DFT results

* monoclinic KNa2CaFe2(PO4)3 [C2/c]: r2SCAN+U largest atomic moment 3.43 μB, magnetisation 0.00 T, lead of parallel spins over the best other order -3 meV per magnetic atom